Within r2SCAN+rVV10, a free-standing (101) slab of tetragonal (P42/nmc) HfO2 with 5 cation layers (indices based on a 3.6 × 3.6 × 5.2 Å unit cell, +3% in-plane biaxial strain, no adsorbates, symmetry imposed) (remark: not checked against measurements; keeps its phase only while its symmetry is held) is found to have an average nearest-neighbour bond length in cation plane 1 counted inwards from the surface (mean of upper and lower faces) of 2.133 Å, an average nearest-neighbour bond length in cation plane 2 counted inwards from the surface (mean of upper and lower faces) of 2.136 Å and an average nearest-neighbour bond length in cation plane 3 counted inwards from the surface (mean of upper and lower faces) of 2.140 Å.
Within r2SCAN+rVV10, an isolated slab with 6 metal-atom layers built from bulk non-polar Pbcn Hf0.5Zr0.5O2 in the (001) orientation (Miller indices referred to a 5.0 × 5.7 × 5.2 Å cell, alternating Hf and Zr planes, clean surface) (remark: not checked against measurements) is found to have an average nearest-neighbour bond length in cation plane 1 counted inwards from the surface (mean of upper and lower faces) of 2.024 Å, an average nearest-neighbour bond length in cation plane 2 counted inwards from the surface (mean of upper and lower faces) of 2.084 Å and an average nearest-neighbour bond length in cation plane 3 counted inwards from the surface (mean of upper and lower faces) of 2.090 Å.
a free-standing (101) slab of tetragonal (P42/nmc) ZrO2 with 2 cation layers (clean slab, indexed to a 3.6 × 3.6 × 5.2 Å bulk cell) was studied in r2SCAN+rVV10 (remark: not checked against measurements), where its average nearest-neighbour bond length in cation plane 1 counted inwards from the surface (mean of upper and lower faces) equals 2.168 Å.